DFT-PBEsol gives monoclinic Ba2MgCdZn2Se6 in C2/m (-1.6% equibiaxial strain in (010)) an elastic strain energy of 2.674 meV/atom and a mean in-plane stress σ_∥ (positive = tensile) of -1.102 GPa.
SCAN+rVV10 predicts that zincblende cadmium sulfide (+4.5% shear, axes [001] and [110]) has an elastic strain energy of 4.360 meV/atom and a shearing stress (τ) of 1.114 GPa.
AM05 predicts that hexagonal LaCuO2 in P63/mmc (+1% (0001) biaxial strain, out-of-plane dimension fixed) has an elastic strain energy of 2.647 meV/atom and a mean in-plane stress σ_∥ (positive = tensile) of 2.273 GPa.
DFT-r2SCAN predicts that monoclinic MgSbSe2I in C2/m (-0.8% uniaxial deformation along [100]) has an elastic strain energy of 0.222 meV/atom and a tension-positive uniaxial stress of -0.323 GPa.
PET-MAD-S 1.6 (machine-learned potential) predicts that monoclinic Ba2YAg5S6 in C2/m (-0.5% equibiaxial strain in (010)) has an elastic strain energy of 0.356 meV/atom and a mean in-plane stress σ_∥ (positive = tensile) of -0.499 GPa.
BLYP predicts that orthorhombic lanthanum diselenide (LaSe2) in Immm (+2.25% (010) biaxial strain, out-of-plane dimension fixed) has an elastic strain energy of 8.043 meV/atom and a mean in-plane stress σ_∥ (positive = tensile) of 1.705 GPa.
PET-OMAD-S (machine-learned potential) predicts that monoclinic CsAuSe3 in C2/c (+2.4% shear, axes [001] and [010]) has an elastic strain energy of 0.252 meV/atom and a shearing stress (τ) of 0.115 GPa.
DFT-PBEsol predicts that trigonal MgZn2O3 in P3m1 (+4.5% equibiaxial strain in (0001)) has an elastic strain energy of 33.86 meV/atom and a mean in-plane stress σ_∥ (positive = tensile) of 10.37 GPa.
Stillinger-Weber (force field) predicts that Hg4Se3Te in R3m (-1.2% biaxial strain in the (11-20) plane) has an elastic strain energy of 1.960 meV/atom and a mean in-plane stress σ_∥ (positive = tensile) of -0.893 GPa.
PET-OMAD-S+D3(BJ) (machine-learned potential) predicts that trigonal InGaSSe in P3m1 (-0.75% equibiaxial strain in (0001)) has an elastic strain energy of 0.903 meV/atom and a mean in-plane stress σ_∥ (positive = tensile) of -0.832 GPa.
PET-OMAD-S (machine-learned potential) predicts that rhombohedral CdGaSbSe in R3m (-3% equibiaxial strain in (0001)) has an elastic strain energy of 15.72 meV/atom and a mean in-plane stress σ_∥ (positive = tensile) of -3.071 GPa.
rVV10 gives orthorhombic In2Al2NP3 in Pmm2 (+3% uniaxial deformation along [010]) an elastic strain energy of 6.617 meV/atom and a tension-positive uniaxial stress of 3.357 GPa.
PET-OMat-S (machine-learned potential) gives rhombohedral thallium hexafluorophosphate (TlPF6) in R-3m (+1.6% (0001) biaxial strain, out-of-plane dimension fixed) an elastic strain energy of 0.793 meV/atom and a mean in-plane stress σ_∥ (positive = tensile) of 0.470 GPa.
vdW-DF-C09 gives zinc-blende GaSb in F-43m (+4.5% shear strain between [110] and [001]) an elastic strain energy of 6.713 meV/atom and a shearing stress (τ) of 1.662 GPa.
SCAN gives trigonal GaAl5PAs5 in P3m1 (+2.4% equibiaxial strain in (0001)) an elastic strain energy of 13.65 meV/atom and a mean in-plane stress σ_∥ (positive = tensile) of 4.048 GPa.
DFT-r2SCAN predicts that trigonal Pb2SnS2Te in P-3m1 (+2.4% uniaxial deformation along [0001]) has an elastic strain energy of 2.508 meV/atom and a tension-positive uniaxial stress of 1.216 GPa.
DFT-r2SCAN predicts that rhombohedral ordered GaP0.5Sb0.5 in R3m (+2.4% (0001) biaxial strain, out-of-plane dimension fixed) has an elastic strain energy of 13.29 meV/atom and a mean in-plane stress σ_∥ (positive = tensile) of 3.439 GPa.
GAM gives tetragonal AgIn3Sb2Te2 in P-4m2 (+2% equibiaxial strain in (001)) an elastic strain energy of 3.681 meV/atom and a mean in-plane stress σ_∥ (positive = tensile) of 0.796 GPa.
r2SCAN+rVV10 gives Cu2SiS3 in Imm2 (-2.25% biaxial strain in the (010) plane, other dimensions held) an elastic strain energy of 12.39 meV/atom and a mean in-plane stress σ_∥ (positive = tensile) of -5.384 GPa.
SCAN+rVV10 gives tetragonal BiSeO in I4/mmm (-1% uniaxial deformation along [001]) an elastic strain energy of 0.723 meV/atom and a tension-positive uniaxial stress of -1.012 GPa.
DFT (LDA) predicts that tetragonal LaCu2BiO2Se2 in P4mm (+1.5% equibiaxial strain in (100)) has an elastic strain energy of 3.705 meV/atom and a mean in-plane stress σ_∥ (positive = tensile) of 2.275 GPa.
DFT-r2SCAN predicts that monoclinic ZnN6 in C2 (+2% uniaxial deformation along [100]) has an elastic strain energy of 0.323 meV/atom and a tension-positive uniaxial stress of 0.378 GPa.
PET-OMAD-S (machine-learned potential) gives cubic Zn4OTe3 in P-43m (+3% (001) biaxial strain, out-of-plane dimension fixed) an elastic strain energy of 16.49 meV/atom and a mean in-plane stress σ_∥ (positive = tensile) of 3.565 GPa.
PET-OMAD-S (machine-learned potential) predicts that MgNb2Ni3 in P4/mmm (-1.6% biaxial strain in the (001) plane) has an elastic strain energy of 3.780 meV/atom and a mean in-plane stress σ_∥ (positive = tensile) of -2.931 GPa.
r2SCAN+D3(BJ) predicts that trigonal W3MoS5Se3 in P3m1 (-0.8% uniaxial deformation along [11-20]) has an elastic strain energy of 0.842 meV/atom and a tension-positive uniaxial stress of -1.802 GPa.
GAM predicts that tetragonal ordered BeS0.5Te0.5 in I-42d (+3.6% (001) biaxial strain, out-of-plane dimension fixed) has an elastic strain energy of 21.26 meV/atom and a mean in-plane stress σ_∥ (positive = tensile) of 4.827 GPa.
DFT-PBEsol predicts that tetragonal K2Li2SeTe in P4mm (-2.4% uniaxial deformation along [110]) has an elastic strain energy of 2.151 meV/atom and a tension-positive uniaxial stress of -1.054 GPa.
r2SCAN+rVV10 predicts that orthorhombic Sr2TaNO3 in Cmcm (-3.6% equibiaxial strain in (010)) has an elastic strain energy of 35.67 meV/atom and a mean in-plane stress σ_∥ (positive = tensile) of -11.36 GPa.
PET-OMAD-S (machine-learned potential) predicts that rhombohedral ordered In0.5Ga0.5N in R-3m (+1.6% equibiaxial strain in (10-10)) has an elastic strain energy of 5.705 meV/atom and a mean in-plane stress σ_∥ (positive = tensile) of 5.163 GPa.
DFT (LDA) predicts that orthorhombic red lead (Pb3O4) in Pbam (-0.75% equibiaxial strain in (100)) has an elastic strain energy of 1.076 meV/atom and a mean in-plane stress σ_∥ (positive = tensile) of -1.328 GPa.
MEAM (force field) predicts that 4H-silicon carbide (+0.8% uniaxial deformation along [11-20]) has an elastic strain energy of 0.748 meV/atom and a tension-positive uniaxial stress of 2.870 GPa.
PET-MAD-S 1.6+D3(BJ) (machine-learned potential) gives hexagonal lanthanum oxide in P-3m1 (+1.2% shear, axes [0001] and [11-20]) an elastic strain energy of 0.388 meV/atom and a shearing stress (τ) of 0.642 GPa.